Within PBEsol on r2SCAN+rVV10 geometries, the Ruddlesden-Popper form of Ba5Hf4O13 (stress-free, space group I4/mmm, the ideal Ruddlesden-Popper cell's axes a ≤ b) (remark: not checked against measurements) is found to have a mean Born effective charge of Ba along a of 2.69 e, a mean Born effective charge of Ba along b of 2.69 e, a mean Born effective charge of Ba along c of 2.85 e, a mean Born effective charge of Hf along a of 5.81 e, a mean Born effective charge of Hf along b of 5.81 e and a mean Born effective charge of Hf along c of 5.60 e.